Computed values

Crystal, Space group, Case, Theory, Result
AgCo, "P6₃/mmc, No. 194", -, EAM (force field), minimum optical phonon frequency ω_min at the Γ point (imaginary modes negative) 64.35 1/cm
rutile VO₂, "P4₂/mnm, No. 136", "biaxial ε∥ = -1.2%, (001) plane", GGA-PBE, DOS near EF (about ±0.2 eV) 0.514 states/eV per atom; spin polarisation of the electronic states near the Fermi level 98.17 %; maximum local spin moment 0.837 μB; strain energy per atom 3.903 meV per atom; mean biaxial stress (tension positive) -5.166 GPa
MnMoN, "P2/c, No. 13", -, PET-OMat-S (machine-learned potential), polycrystalline shear modulus in the Voigt-Reuss-Hill approximation 88.69 GPa; E_VRH 224.5 GPa; highest zone-center phonon frequency of the computed cell 602.1 1/cm; relative energy vs. I4̄m2 ordering -26.39 meV per atom; polycrystalline Poisson's ratio ν (Hill average) 0.266; aggregate compressional wave velocity VP 5.812 km/s
CO₂, "P6₂22, No. 180", -, HSEsol, computed VBM–CBM gap 8.42 eV